DFT results

Task: estimate the r2SCAN+U result for CaY2MoO6 (P1).
Answer: average atomic basin volume of calcium from Bader analysis 11.6 Å³, average atomic basin volume of yttrium from Bader analysis 12.9 Å³, average atomic basin volume of molybdenum from Bader analysis 11.1 Å³ and average atomic basin volume of oxygen from Bader analysis 14.7 Å³

Task: estimate the r2SCAN result for Au5InSb (P4/mmm).
Answer: average atomic basin volume of gold from Bader analysis 20.9 Å³, average atomic basin volume of indium from Bader analysis 15.3 Å³ and average atomic basin volume of antimony from Bader analysis 22.4 Å³

Task: estimate the r2SCAN result for hexagonal barium vanadium sulfide.
Answer: average atomic basin volume of barium from Bader analysis 26.1 Å³, average atomic basin volume of vanadium from Bader analysis 8.8 Å³ and average atomic basin volume of sulfur from Bader analysis 25.8 Å³

Task: estimate the r2SCAN+rVV10 result for VTe4 (P4/mcc).
Answer: average atomic basin volume of vanadium from Bader analysis 11.5 Å³ and average atomic basin volume of tellurium from Bader analysis 33.8 Å³

Task: estimate the r2SCAN+rVV10 result for BaCeCl6 (C2/m).
Answer: average atomic basin volume of barium from Bader analysis 27.9 Å³, average atomic basin volume of cerium from Bader analysis 17.6 Å³ and average atomic basin volume of chlorine from Bader analysis 31.9 Å³

Task: estimate the r2SCAN result for Sr2IrPdN (P4/mmm).
Answer: average atomic basin volume of strontium from Bader analysis 18.4 Å³, average atomic basin volume of iridium from Bader analysis 26.8 Å³, average atomic basin volume of palladium from Bader analysis 32.9 Å³ and average atomic basin volume of nitrogen from Bader analysis 12.2 Å³

Task: estimate the r2SCAN+rVV10 result for C7H8O (P21).
Answer: average atomic basin volume of carbon from Bader analysis 10.8 Å³, average atomic basin volume of hydrogen from Bader analysis 6.1 Å³ and average atomic basin volume of oxygen from Bader analysis 15.7 Å³

Q: What does r2SCAN+rVV10 give for RbLaHgSe3 (Cmcm)?
A: The average atomic basin volume of rubidium from Bader analysis is 28.6 Å³, the average atomic basin volume of lanthanum from Bader analysis is 21.8 Å³, the average atomic basin volume of mercury from Bader analysis is 24.9 Å³ and the average atomic basin volume of selenium from Bader analysis is 37.5 Å³.

Task: estimate the r2SCAN result for TaNiAu2 (P4mm).
Answer: average atomic basin volume of tantalum from Bader analysis 14.1 Å³, average atomic basin volume of nickel from Bader analysis 12.3 Å³ and average atomic basin volume of gold from Bader analysis 18.3 Å³

Q: What does r2SCAN give for CsNaRe2O8 (P-3m1)?
A: The average atomic basin volume of cesium from Bader analysis is 35.6 Å³, the average atomic basin volume of sodium from Bader analysis is 8.3 Å³, the average atomic basin volume of rhenium from Bader analysis is 12.4 Å³ and the average atomic basin volume of oxygen from Bader analysis is 20.0 Å³.

Q: What does r2SCAN give for ThAs8O18 (C2/c)?
A: The average atomic basin volume of thorium from Bader analysis is 17.0 Å³, the average atomic basin volume of arsenic from Bader analysis is 12.6 Å³ and the average atomic basin volume of oxygen from Bader analysis is 15.8 Å³.

Q: What does r2SCAN give for Zr3Pd4Sb4 (Pm)?
A: The average atomic basin volume of zirconium from Bader analysis is 15.4 Å³, the average atomic basin volume of palladium from Bader analysis is 20.0 Å³ and the average atomic basin volume of antimony from Bader analysis is 26.3 Å³.